DFT results

Formula; Space group; System; Method; Calculated band gap [eV]
BaCu2Sn; R-3m; -; DFT-r2SCAN; 0.00
La2AsO2; #139; lattice parameters set to Y2AsO2 values; DFT-PBEsol; 0.00